Relaxed structures from a DFT study of a free-standing (011) film of 8 cation layers cut from polar orthorhombic (Pca21) HfO2; polar axis c, at +3% biaxial strain, bare, faces named by its polarization as cut

They can include metastable forms, forms that only their symmetry keeps from distorting, and reference structures, such as a clean host or a free molecule. Many lattices were held, and may come from another functional. Learned potentials proposed many of the starting structures, and made any amorphous part.

A film (16 Hf and 32 O atoms), relaxed in r2SCAN+rVV10:
48
Lattice="5.3815 0 0 0 7.3217 0 0 0 26.7" pbc="T T F"
O 2.073 1.541 7.046
O 4.961 1.482 6.978
O 4.582 4.642 7.134
O 1.706 5.116 7.131
Hf 0.732 3.235 7.445
Hf 1.028 7.12 7.353
Hf 3.604 1.442 8.53
Hf 3.308 4.988 8.559
O 2.61 6.953 8.578
O 2.276 3.219 8.908
O 5.215 7.121 8.869
O 4.961 3.031 9.083
O 4.188 5.251 10.455
O 3.786 1.074 10.618
O 1.471 5.286 10.593
Hf 0.565 3.456 10.841
Hf 0.152 6.927 10.92
O 1.035 1.426 10.959
O 2.244 3.299 12.053
Hf 3.02 5.157 12.163
Hf 2.687 1.288 12.261
O 4.844 3.726 12.441
O 1.67 6.823 12.567
O 4.342 6.839 12.609
O 3.774 1.685 14.021
O 1.062 1.71 14.066
O 3.273 4.793 14.181
Hf 0.044 7.242 14.373
Hf 5.093 3.364 14.462
O 0.472 5.225 14.584
O 1.73 7.087 15.613
Hf 2.584 1.589 15.72
Hf 2.171 5.067 15.772
O 4.356 0.186 16.033
O 1.261 3.251 16.048
O 3.902 3.278 16.169
O 3.168 5.447 17.55
O 0.416 5.487 17.709
O 2.774 1.256 17.772
O 5.363 1.822 18.091
Hf 4.617 3.754 18.069
Hf 4.548 7.197 18.141
Hf 1.614 1.867 19.214
Hf 1.927 5.446 19.18
O 3.097 3.519 19.333
O 0.87 7.277 19.538
O 0.671 3.742 19.603
O 3.453 6.67 19.722

A film (16 Hf and 32 O atoms), relaxed in r2SCAN+rVV10:
48
Lattice="5.3815 0 0 0 7.3217 0 0 0 26.7" pbc="T T F"
O 2.104 1.497 7.031
O 5.001 1.475 6.982
O 4.701 4.706 7.095
O 1.811 5.1 7.09
Hf 0.797 3.227 7.425
Hf 1.056 7.071 7.353
Hf 3.63 1.428 8.509
Hf 3.396 4.987 8.513
O 2.617 6.934 8.601
O 2.342 3.219 8.855
O 5.208 7.066 8.853
O 4.988 3.063 9.04
O 4.168 5.232 10.461
O 3.817 1.105 10.606
O 1.432 5.253 10.617
O 1.053 1.409 10.911
Hf 0.524 3.432 10.852
Hf 0.148 6.914 10.913
O 2.194 3.285 12.075
Hf 2.687 1.283 12.236
Hf 2.991 5.14 12.155
O 4.786 3.674 12.436
O 1.665 6.826 12.548
O 4.326 6.831 12.59
O 3.733 1.663 14.022
O 1.016 1.686 14.072
O 3.264 4.801 14.179
Hf 0.003 7.221 14.373
Hf 5.06 3.345 14.462
O 0.462 5.202 14.547
O 1.68 7.067 15.622
Hf 2.541 1.568 15.714
Hf 2.145 5.052 15.76
O 4.307 0.153 16.027
O 1.23 3.24 16.039
O 3.867 3.261 16.163
O 3.122 5.423 17.551
O 0.368 5.465 17.711
O 2.737 1.243 17.768
O 5.326 1.801 18.079
Hf 4.571 3.732 18.07
Hf 4.504 7.177 18.138
Hf 1.572 1.845 19.21
Hf 1.881 5.425 19.177
O 3.053 3.5 19.337
O 0.824 7.258 19.535
O 0.626 3.717 19.6
O 3.404 6.655 19.718
